First-principles data

- tetragonal Sc2Co5SnSi2 (space group P4/mbm): r2SCAN meta-GGA electrons per atom (filled shells, Sc 3d) 1.9, band centre from the Fermi level (filled shells, Sc 3d) -2.23 eV, electrons per atom (filled shells, Co 3d) 8.0, band centre from the Fermi level (filled shells, Co 3d) -2.00 eV, electrons per atom (filled shells, Sn 5s) 1.4, band centre from the Fermi level (filled shells, Sn 5s) -8.24 eV
- orthorhombic Rb2PtSeS (space group Imm2): r2SCAN+rVV10 formation energy -1.07 eV per atom
- Zn2TiWO6 (space group R3): r2SCAN+U shear modulus 29.6 GPa, Young's modulus 85.0 GPa, Poisson ratio 0.43, density 7.12 g/cm³, hydrostatic bulk modulus 214 GPa, universal anisotropy index 13
- tetragonal LaCo2B2 (space group I4/mmm): r2SCAN meta-GGA reflectance (450 nm) 42 %, reflectance (550 nm) 48 %, reflectance (633 nm) 50 %, reflectance (650 nm) 51 %
- triclinic C26H18Cl2N2Pd (space group P-1): r2SCAN+rVV10 mean Bader charge (N) -1.24 e, mean Bader charge (H) 0.07 e, mean Bader charge (Pd) 0.74 e, mean Bader charge (C) 0.06 e, mean Bader charge (Cl) -0.57 e
- trigonal ordered MoTe1.5Se0.5 (space group P3m1): r2SCAN+rVV10 electrons per atom (filled shells, Se 4p) 4.2, band centre from the valence band top (filled shells, Se 4p) -3.53 eV
- Sr2Ag5Zn5 (space group Pmmm): r2SCAN meta-GGA electrons per atom (filled shells, Ag 4d) 9.9, band centre from the Fermi level (filled shells, Ag 4d) -5.19 eV, electrons per atom (filled shells, Zn 3d) 10, band centre from the Fermi level (filled shells, Zn 3d) -7.53 eV
- tetragonal CrNi6Al (space group P4/mmm): r2SCAN meta-GGA elastic constant (C11) 271 GPa, elastic constant (C12) 164 GPa, elastic constant (C13) 163 GPa, elastic constant (C33) 272 GPa, elastic constant (C44) 144 GPa, elastic constant (C66) 143 GPa
- rhombohedral CaMgSe2 (space group R-3m): r2SCAN shifted to the HSE06 gap refractive index at long wavelengths 2.36, electronic permittivity 5.56, refractive index at 589 nm 2.48, birefringence at long wavelengths 0.008, birefringence at 589 nm 0.012, Abbe number 15
- orthorhombic Rb2ZrS3 (space group Cmcm): r2SCAN+rVV10 quadrupole coupling size (Zr) 15.8 MHz, highest NQR line (Zr) 4.44 MHz
- cubic CaCu3Ga2Ru2O12 (space group Pn-3): r2SCAN shifted to the HSE06 gap refractive index at long wavelengths 2.91, electronic permittivity 8.47, refractive index at 589 nm 4.30, onset of direct absorption at 1 per μm 1.84 eV, calculated onset above band gap 0.01 eV, onset of direct absorption at 10 per μm 1.99 eV
- Cs2SnSb2S6 (space group P-3): r2SCAN+rVV10 nearest neighbours (Sb–S) 2.44 Å, nearest neighbours (Sn–S) 2.58 Å, nearest neighbours (Cs–S) 3.57 Å